| Crystal | Space group | System | Method | Remark | Result |
|---|---|---|---|---|---|
| Nb3W5 intermetallic | Im-3m | - | HISS | - | computed band gap 0.00 eV |
| MnWV4 intermetallic | I-4m2 | - | AM05 | - | net moment 0.29 μB per atom |
| Te2Se | P6_3mc | +3% axial strain in the [1-100] direction | r2SCAN+D3(BJ) | - | energy relative to the unstrained cell 4.568 meV/atom; uniaxial stress, positive in tension 1.589 GPa |
| francium tin chloride Fr2SnCl4 | I4/mmm | - | PET-MAD-S 1.6 (machine-learned potential) | - | shear modulus (Hill average) 10.33 GPa; Young's modulus (Hill average) 26.34 GPa; elastic constant C11 49.14 GPa; elastic constant C12 2.94 GPa; elastic constant C13 8.70 GPa; elastic constant C33 37.34 GPa |
| YScCuNi intermetallic | F-43m | cell parameters taken from YScIrNi | DFT-r2SCAN | - | mean distance to the nearest neighbour 2.854 Å; mean distance from the Cu site to its 8 nearest neighbours 2.854 Å |
| Rb5AuO2Te | P4/mmm | cell parameters taken from K5AuO2Te | HSEsol | - | computed band gap 2.31 eV |
| barium strontium calcium sulfide BaSrCaS3 | C2/m | - | DFT-PBEsol | - | energy of formation -2.16 eV per atom |
| CrSeTe | P3m1 | - | rVV10 | - | lattice constant a 3.669 Å; lattice constant c 6.138 Å; density 5.999 g/cm³; mean distance to the nearest neighbour 2.581 Å |
| MgZn2WP4 | I-42m | - | SCAN | - | computed band gap 0.00 eV |
| ordered MgS0.25Se0.75 | Pm-3m | under an applied pressure of 12 GPa | PET-OMAD-S (machine-learned potential) | - | mean lattice thermal conductivity at 300 K 22.55 W/(m K); mean lattice thermal conductivity at 300 K with a single isotope of each element 23.95 W/(m K) |
| rubidium chloride RbCl2 | C2/m | cell parameters taken from CsCl2 | PET-OMAD-S (machine-learned potential) | - | lowest optical phonon at the zone centre (negative if imaginary) 21.61 cm⁻¹ |
| V4SiS8 | F-43m | on the lattice of V4SiSe8 | DFT-PBEsol | - | density of states within about 0.4 eV of the Fermi level 0.522 states/eV per atom; spin polarisation near the Fermi level -6.63 %; largest spin moment on one atom 0.896 μB |
| Ba3Se2Te | P-3m1 | - | DFT-PBEsol | without LO-TO splitting | top optical phonon 147 cm⁻¹ |
| ordered Ba0.75Sr0.25GaSi | P-6m2 | -2.25% strain along the [0001] axis, no transverse cell relaxation | PET-MAD-S 1.6 (machine-learned potential) | without LO-TO splitting | top optical phonon 356 cm⁻¹ |
| rubidium sodium cadmium sulfide RbNaCdS2 | I-4m2 | - | HSE03 | - | computed band gap 2.36 eV |
| GaAl3N3P | Cm | - | r2SCAN+SOC | doubtful: the gap is so narrow that the bands may be crossed or inverted | computed smallest direct gap 0.173 eV |